Computed values

## RuBC (space group #11)
DFT-PBEsol results
enthalpy of formation: 0.32 eV/atom